Relaxed structures from a DFT study of In on Ga's site at the P core of the 90° Shockley partial in GaP (F-43m)

They can include metastable forms and reference structures, such as a clean host or a free molecule. Learned potentials proposed many of the starting structures, and made any amorphous part.

The defect in the dipole's cell (Ga287InP288), relaxed in r2SCAN:
576
Lattice="18.8726 -18.9398 0.0166 21.1277 18.9398 -0.0294 0 0 15.4207" pbc="T T T"
Ga 21.851 -15.378 0.011
P 15.076 -13.008 0.01
Ga 17.31 -12.217 0.01
P 17.28 -9.851 0.007
P 10.553 -9.827 0.009
Ga 19.511 -9.069 0.005
P 19.546 -6.705 0.005
P 26.159 -6.72 0.002
Ga 28.376 -5.966 0.021
Ga 8.264 -5.869 0.015
Ga 21.774 -5.916 0.002
P 21.895 -3.55 0
P 28.438 -3.598 0.018
P 34.832 -3.647 -0.007
P 8.175 -3.51 0.012
Ga 3.656 -2.753 0.012
Ga 17.498 -2.753 0
P 17.835 -0.405 0
Ga 1.052 0.399 0.013
Ga 7.593 0.392 0.048
P 20.334 2.76 -0.004
P 13.814 2.886 -0.008
Ga 16.005 3.606 0
Ga 22.571 3.563 -0.007
P 16.075 5.949 0.006
P 22.683 5.923 -0.002
P 29.43 5.871 0.032
Ga 18.279 6.721 -0.001
Ga 24.922 6.706 0.002
Ga 31.669 6.729 -0.015
P 11.669 9.048 -0.01
P 18.297 9.073 0.003
P 24.957 9.072 -0.001
Ga 13.877 9.809 0.027
Ga 20.506 9.866 -0.005
Ga 27.192 9.869 0.009
P 20.466 12.226 -0.01
P 27.165 12.238 -0.007
Ga 16.048 12.944 -0.005
Ga 22.68 13.02 -0.013
P 22.567 15.38 -0.023
Ga 18.129 16.14 -0.024
P 3.298 -0.4 0.066
Ga 29.372 3.479 0.068
P 13.851 12.157 0.07
Ga 30.66 -2.894 0.226
Ga 13.39 0.588 0.232
P 31.263 -0.599 0.754
Ga 11.165 0.584 1.292
P 33.336 -0.587 1.641
P 11.774 -3.422 1.788
P 10.555 2.83 1.824
P 16.328 -16.171 1.933
Ga 18.547 -15.371 1.937
P 18.43 -13.012 1.935
P 25.043 -12.982 1.913
Ga 13.931 -12.216 1.939
Ga 20.649 -12.225 1.933
P 20.614 -9.864 1.931
P 27.22 -9.862 1.915
P 13.922 -9.837 1.932
Ga 16.166 -9.052 1.937
Ga 22.828 -9.073 1.93
Ga 29.44 -9.143 1.929
P 29.432 -6.807 1.936
P 16.202 -6.684 1.94
P 22.855 -6.715 1.929
P 9.45 -6.62 1.938
Ga 18.448 -5.908 1.935
Ga 25.07 -5.945 1.927
Ga 11.712 -5.807 1.873
P 25.158 -3.584 1.922
P 4.824 -3.527 1.947
P 18.574 -3.544 1.938
Ga 33.751 -2.915 1.933
Ga 27.368 -2.838 1.937
Ga 14.126 -2.694 1.903
Ga 20.82 -2.747 1.925
P 27.676 -0.482 1.867
P 21.144 -0.394 1.907
Ga 23.405 0.406 1.858
Ga 37.755 0.41 1.89
P 4.075 2.764 1.92
P 17.043 2.76 1.927
P 23.69 2.759 1.911
In 32.806 3.419 1.916
Ga 25.966 3.525 1.92
Ga 6.245 3.61 1.888
Ga 19.255 3.556 1.927
Ga 12.717 3.669 1.898
P 19.361 5.917 1.927
P 26.053 5.899 1.925
P 12.765 5.996 1.925
P 32.792 5.971 1.918
Ga 8.37 6.738 1.873
Ga 14.98 6.714 1.934
Ga 21.58 6.716 1.926
P 21.614 9.079 1.925
P 28.335 9.071 1.938
Ga 17.188 9.843 1.932
Ga 23.84 9.874 1.925
P 17.149 12.196 1.931
P 23.812 12.24 1.919
Ga 19.347 12.997 1.919
Ga 26.041 13.048 1.923
P 19.235 15.355 1.906
Ga 21.427 16.168 1.903
P 21.106 18.529 1.903
Ga 9.438 -9.013 1.952
Ga 31.628 -6.057 2.04
Ga 7.057 -2.68 1.979
P 14.639 -0.38 1.977
Ga 4.449 0.407 1.978
Ga 16.835 0.397 1.952
Ga 28.309 6.68 1.965
P 14.986 9.057 1.95
P 6.734 -0.326 2.098
P 30.344 2.614 2.067
P 31.589 -3.717 2.175
Ga 29.82 0.326 2.374
P 11.318 -0.347 3.52
Ga 34.327 0.364 3.742
Ga 26.117 -9.117 3.848
P 12.816 -6.622 3.834
Ga 24.114 -2.77 3.847
Ga 10.758 -2.638 3.768
P 24.385 -0.412 3.822
P 36.612 -0.425 3.763
Ga 1.073 0.403 3.839
Ga 26.59 0.38 3.753
P 13.745 2.765 3.813
P 7.284 2.888 3.837
Ga 15.951 3.543 3.849
Ga 22.585 3.559 3.844
Ga 36.333 3.557 3.841
Ga 9.481 3.655 3.768
P 22.695 5.925 3.849
P 9.469 5.995 3.795
Ga 11.673 6.742 3.849
P 24.977 9.091 3.849
P 20.458 12.214 3.847
P 27.22 12.294 3.846
Ga 22.67 13.011 3.843
P 22.552 15.37 3.832
Ga 18.128 16.16 3.827
P 19.654 -16.175 3.864
Ga 21.86 -15.378 3.866
P 15.072 -13.019 3.86
P 21.748 -13.021 3.861
Ga 17.308 -12.225 3.861
Ga 23.952 -12.231 3.854
P 17.281 -9.86 3.86
P 23.909 -9.878 3.856
P 10.554 -9.836 3.883
Ga 19.512 -9.075 3.859
Ga 12.796 -9.013 3.856
P 26.116 -6.776 3.855
P 19.549 -6.712 3.857
Ga 28.336 -6.095 3.863
Ga 15.084 -5.867 3.866
Ga 21.773 -5.918 3.855
Ga 8.337 -5.763 3.873
P 28.326 -3.774 3.852
P 21.891 -3.557 3.851
P 34.84 -3.621 3.877
P 15.181 -3.498 3.874
P 8.358 -3.352 3.874
Ga 3.634 -2.763 3.864
Ga 17.473 -2.737 3.864
P 3.299 -0.405 3.861
P 17.83 -0.39 3.914
Ga 13.529 0.387 3.886
Ga 20.083 0.403 3.866
P 27.043 2.715 3.884
P 34.121 2.7 3.938
P 20.346 2.761 3.851
P 16.046 5.905 3.859
P 29.425 5.863 3.919
Ga 18.257 6.693 3.854
Ga 24.935 6.716 3.851
Ga 31.671 6.717 3.87
P 11.666 9.078 3.857
P 18.285 9.051 3.855
Ga 13.886 9.8 3.885
Ga 20.495 9.853 3.852
Ga 27.218 9.906 3.858
P 13.869 12.137 3.926
Ga 16.048 12.96 3.865
Ga 29.356 3.472 4.004
Ga 30.442 -2.93 4.106
Ga 7.729 0.581 4.097
P 29.87 -0.624 4.648
Ga 9.948 0.577 5.162
P 27.796 -0.611 5.516
P 33.414 -0.483 5.698
Ga 37.738 0.401 5.704
P 10.523 2.823 5.679
Ga 12.725 3.574 5.747
Ga 8.374 6.73 5.738
P 21.122 18.539 5.734
P 16.328 -16.176 5.796
Ga 18.547 -15.378 5.796
P 18.425 -13.017 5.791
P 25.042 -12.982 5.795
Ga 13.95 -12.211 5.789
Ga 20.645 -12.23 5.79
P 20.608 -9.869 5.789
P 27.221 -9.865 5.776
P 13.927 -9.838 5.778
Ga 16.17 -9.057 5.785
Ga 22.822 -9.079 5.782
Ga 29.435 -9.125 5.803
Ga 9.436 -9.011 5.808
P 29.429 -6.787 5.811
P 16.209 -6.693 5.78
P 22.845 -6.723 5.784
P 9.447 -6.621 5.801
Ga 25.061 -5.966 5.783
Ga 18.453 -5.913 5.784
Ga 11.708 -5.81 5.781
P 4.801 -3.553 5.784
P 18.581 -3.553 5.78
P 25.131 -3.612 5.783
P 11.761 -3.421 5.778
Ga 27.339 -2.92 5.763
Ga 20.826 -2.754 5.781
Ga 33.73 -2.845 5.793
Ga 7.019 -2.694 5.783
Ga 14.084 -2.674 5.823
P 21.153 -0.402 5.788
Ga 4.293 0.399 5.82
Ga 16.682 0.404 5.833
Ga 23.38 0.415 5.769
P 4.069 2.767 5.782
P 17.023 2.757 5.782
P 23.668 2.768 5.784
Ga 19.248 3.546 5.776
Ga 32.926 3.543 5.832
Ga 6.248 3.61 5.786
Ga 25.926 3.553 5.784
P 12.753 5.93 5.763
P 19.357 5.91 5.78
P 26.041 5.919 5.787
P 32.843 5.913 5.78
Ga 14.963 6.691 5.789
Ga 21.578 6.706 5.776
Ga 28.295 6.704 5.821
P 14.98 9.04 5.809
P 21.612 9.07 5.778
P 28.329 9.087 5.794
Ga 17.185 9.827 5.783
Ga 23.837 9.862 5.776
P 17.155 12.179 5.781
P 23.803 12.226 5.769
Ga 19.347 13.003 5.773
Ga 26.03 13.029 5.768
P 19.235 15.366 5.76
Ga 21.43 16.175 5.759
Ga 31.634 -6.053 5.867
P 6.481 -0.381 5.855
P 14.388 -0.323 5.942
P 30.684 2.703 5.924
P 31.601 -3.712 5.952
Ga 31.279 0.406 6.228
P 9.796 -0.371 7.37
Ga 10.402 -2.663 7.616
P 24.545 -0.408 7.633
Ga 26.848 0.388 7.585
Ga 34.532 0.368 7.572
Ga 9.498 3.626 7.623
P 19.653 -16.176 7.724
Ga 21.856 -15.377 7.723
P 15.074 -13.012 7.72
P 21.753 -13.014 7.718
Ga 17.309 -12.22 7.72
Ga 23.949 -12.19 7.71
P 10.558 -9.852 7.731
P 17.278 -9.855 7.718
P 23.923 -9.84 7.711
Ga 19.509 -9.07 7.716
Ga 26.139 -9.075 7.703
Ga 12.803 -9.046 7.71
P 12.842 -6.669 7.688
P 19.546 -6.706 7.716
P 26.159 -6.72 7.712
Ga 28.375 -5.967 7.732
Ga 8.263 -5.867 7.729
Ga 15.102 -5.898 7.711
Ga 21.774 -5.916 7.714
P 34.833 -3.653 7.705
P 21.897 -3.55 7.711
P 28.437 -3.598 7.728
P 8.175 -3.509 7.724
P 15.228 -3.538 7.706
Ga 3.656 -2.753 7.723
Ga 17.497 -2.755 7.711
Ga 24.126 -2.756 7.705
P 17.834 -0.406 7.711
P 36.738 -0.423 7.658
Ga 1.054 0.399 7.726
Ga 20.063 0.404 7.696
P 27.108 2.735 7.676
P 34.083 2.712 7.728
P 7.337 2.776 7.692
P 20.331 2.76 7.709
P 13.813 2.886 7.702
Ga 16.004 3.606 7.71
Ga 22.568 3.563 7.708
Ga 36.312 3.565 7.699
P 16.074 5.949 7.716
P 22.682 5.923 7.71
P 29.431 5.867 7.743
P 9.464 5.967 7.659
Ga 11.675 6.708 7.688
Ga 18.278 6.72 7.709
Ga 24.921 6.707 7.714
Ga 31.678 6.694 7.71
P 11.669 9.047 7.7
P 18.297 9.073 7.713
P 24.955 9.073 7.71
Ga 13.878 9.807 7.738
Ga 20.505 9.867 7.705
Ga 27.191 9.869 7.721
P 20.465 12.227 7.701
P 27.165 12.238 7.704
Ga 16.049 12.938 7.705
Ga 22.68 13.021 7.698
P 22.567 15.381 7.688
Ga 18.123 16.148 7.689
P 3.3 -0.4 7.778
Ga 7.593 0.393 7.758
Ga 29.414 3.477 7.798
P 13.851 12.155 7.78
Ga 30.657 -2.898 7.936
Ga 13.389 0.587 7.942
P 31.259 -0.603 8.46
Ga 11.165 0.584 9.002
P 33.325 -0.605 9.351
P 11.773 -3.425 9.498
P 10.555 2.83 9.534
P 16.329 -16.17 9.643
Ga 18.548 -15.369 9.648
P 18.431 -13.011 9.645
P 25.044 -12.981 9.623
Ga 13.915 -12.251 9.649
Ga 20.65 -12.224 9.644
P 13.91 -9.864 9.643
P 20.615 -9.863 9.641
P 27.22 -9.862 9.626
Ga 16.156 -9.067 9.647
Ga 22.829 -9.07 9.641
Ga 29.44 -9.144 9.639
P 29.431 -6.809 9.647
P 22.858 -6.712 9.64
P 9.45 -6.625 9.649
Ga 18.444 -5.913 9.645
Ga 25.074 -5.94 9.637
Ga 11.711 -5.81 9.583
P 25.167 -3.577 9.633
P 18.572 -3.548 9.649
Ga 33.748 -2.927 9.643
Ga 27.38 -2.825 9.648
Ga 14.125 -2.695 9.613
Ga 20.819 -2.749 9.636
P 27.706 -0.463 9.579
P 21.145 -0.395 9.617
Ga 23.407 0.406 9.568
Ga 37.753 0.41 9.602
P 4.081 2.764 9.63
P 17.04 2.76 9.637
P 23.696 2.76 9.621
Ga 32.838 3.438 9.639
Ga 25.976 3.525 9.629
Ga 6.249 3.611 9.599
Ga 19.251 3.557 9.638
Ga 12.717 3.668 9.608
P 32.793 5.842 9.629
P 19.36 5.917 9.637
P 26.055 5.899 9.635
P 12.765 5.996 9.635
Ga 8.371 6.739 9.584
Ga 14.98 6.714 9.644
Ga 21.578 6.717 9.637
P 21.613 9.08 9.635
P 28.335 9.069 9.648
Ga 17.189 9.84 9.642
Ga 23.838 9.875 9.635
P 17.15 12.193 9.642
P 23.811 12.241 9.629
Ga 19.346 13 9.63
Ga 26.04 13.049 9.634
P 19.233 15.36 9.616
Ga 21.426 16.169 9.613
P 21.105 18.53 9.614
Ga 9.44 -9.021 9.662
P 16.197 -6.695 9.65
P 4.825 -3.527 9.658
Ga 7.057 -2.679 9.689
P 14.638 -0.382 9.687
Ga 4.452 0.408 9.688
Ga 16.834 0.396 9.662
Ga 28.31 6.678 9.675
P 14.986 9.056 9.661
Ga 31.627 -6.061 9.751
P 6.736 -0.325 9.809
P 30.488 2.656 9.777
P 31.585 -3.721 9.885
Ga 29.858 0.365 10.088
P 11.317 -0.347 11.23
Ga 34.296 0.383 11.422
P 12.814 -6.629 11.543
Ga 10.757 -2.638 11.477
P 24.393 -0.409 11.53
P 36.594 -0.416 11.47
Ga 1.076 0.403 11.547
Ga 26.599 0.385 11.457
P 34.054 2.735 11.529
P 13.744 2.764 11.524
P 7.286 2.889 11.548
Ga 36.306 3.553 11.532
Ga 9.482 3.655 11.479
P 9.469 5.995 11.505
P 22.553 15.37 11.542
Ga 18.123 16.167 11.535
P 19.663 -16.175 11.568
Ga 21.866 -15.377 11.575
P 15.07 -13.023 11.572
P 21.749 -13.02 11.571
Ga 17.306 -12.228 11.571
Ga 23.953 -12.229 11.565
P 10.559 -9.86 11.583
P 17.28 -9.863 11.57
P 23.91 -9.877 11.566
Ga 19.51 -9.076 11.568
Ga 26.118 -9.115 11.558
Ga 12.794 -9.021 11.563
P 26.118 -6.774 11.565
P 19.549 -6.713 11.567
Ga 28.337 -6.093 11.573
Ga 15.082 -5.871 11.575
Ga 21.773 -5.918 11.565
Ga 8.336 -5.761 11.58
P 28.329 -3.771 11.563
P 21.894 -3.556 11.561
P 34.84 -3.628 11.585
P 15.18 -3.501 11.583
P 8.358 -3.351 11.583
Ga 3.635 -2.763 11.574
Ga 24.118 -2.768 11.556
Ga 17.471 -2.738 11.574
P 3.301 -0.405 11.57
P 17.829 -0.391 11.623
Ga 13.528 0.387 11.596
Ga 20.082 0.403 11.574
P 27.072 2.716 11.582
P 20.345 2.761 11.559
Ga 15.95 3.543 11.56
Ga 22.583 3.559 11.55
P 16.046 5.904 11.57
P 22.695 5.925 11.558
P 29.427 5.861 11.629
Ga 11.673 6.742 11.56
Ga 18.257 6.693 11.565
Ga 24.935 6.717 11.559
Ga 31.679 6.683 11.566
P 11.666 9.077 11.567
P 18.285 9.051 11.567
P 24.976 9.091 11.558
Ga 13.886 9.799 11.596
Ga 20.495 9.854 11.563
Ga 27.216 9.906 11.567
P 13.868 12.136 11.637
P 20.457 12.214 11.556
P 27.219 12.294 11.556
Ga 16.049 12.955 11.575
Ga 22.67 13.011 11.554
Ga 29.4 3.472 11.696
Ga 30.444 -2.925 11.815
Ga 7.73 0.582 11.808
P 29.875 -0.615 12.359
Ga 9.948 0.577 12.873
P 27.799 -0.608 13.223
P 33.409 -0.485 13.387
Ga 37.737 0.399 13.405
P 10.523 2.822 13.39
Ga 8.374 6.73 13.448
P 21.122 18.539 13.44
P 16.33 -16.177 13.48
Ga 18.548 -15.378 13.491
P 18.425 -13.017 13.501
P 25.042 -12.982 13.505
Ga 13.95 -12.21 13.5
Ga 20.645 -12.23 13.5
P 20.609 -9.869 13.498
P 27.221 -9.864 13.486
P 13.927 -9.837 13.488
Ga 16.17 -9.057 13.496
Ga 22.822 -9.079 13.492
Ga 29.435 -9.124 13.513
Ga 9.435 -9.011 13.502
P 29.429 -6.786 13.521
P 16.209 -6.693 13.49
P 22.846 -6.723 13.494
P 9.447 -6.621 13.504
Ga 25.062 -5.965 13.493
Ga 18.453 -5.913 13.494
Ga 11.708 -5.81 13.488
P 4.801 -3.553 13.494
P 18.582 -3.553 13.49
P 25.133 -3.611 13.493
P 11.761 -3.421 13.487
Ga 27.342 -2.917 13.474
Ga 20.826 -2.754 13.49
Ga 33.728 -2.846 13.495
Ga 7.02 -2.694 13.492
Ga 14.084 -2.674 13.532
P 21.153 -0.401 13.495
Ga 4.293 0.399 13.53
Ga 16.682 0.404 13.543
Ga 23.38 0.416 13.474
P 4.069 2.767 13.492
P 17.023 2.757 13.492
P 23.67 2.768 13.485
Ga 19.248 3.546 13.485
Ga 32.928 3.544 13.481
Ga 6.248 3.611 13.497
Ga 12.725 3.574 13.459
Ga 25.928 3.553 13.476
P 12.753 5.93 13.474
P 19.357 5.91 13.491
P 26.042 5.918 13.493
P 32.844 5.914 13.492
Ga 14.963 6.691 13.5
Ga 21.578 6.706 13.486
Ga 28.295 6.705 13.529
P 14.98 9.04 13.52
P 21.612 9.07 13.487
P 28.329 9.087 13.501
Ga 17.185 9.827 13.494
Ga 23.837 9.862 13.486
P 17.155 12.179 13.493
P 23.804 12.226 13.479
Ga 19.347 13.003 13.481
Ga 26.03 13.029 13.478
P 19.235 15.365 13.464
Ga 21.43 16.175 13.468
Ga 31.634 -6.052 13.577
P 6.481 -0.381 13.566
P 30.687 2.705 13.64
P 31.6 -3.711 13.662
P 14.388 -0.323 13.652
Ga 31.281 0.407 13.945
P 9.795 -0.371 15.081
Ga 10.402 -2.663 15.326
P 24.538 -0.41 15.341
Ga 34.55 0.339 15.252
Ga 26.84 0.384 15.291
P 34.155 2.675 15.314
Ga 9.497 3.626 15.334
P 19.646 -16.176 15.428
P 21.751 -13.015 15.428
Ga 23.948 -12.191 15.421
P 23.922 -9.841 15.421
Ga 26.139 -9.075 15.413
Ga 12.804 -9.038 15.417
P 12.843 -6.662 15.396
Ga 15.104 -5.894 15.42
P 15.229 -3.535 15.416
Ga 24.124 -2.758 15.413
P 36.752 -0.435 15.364
Ga 20.064 0.404 15.405
P 27.081 2.733 15.376
P 7.336 2.776 15.403
Ga 36.343 3.568 15.388
P 9.464 5.967 15.37
Ga 11.675 6.709 15.399
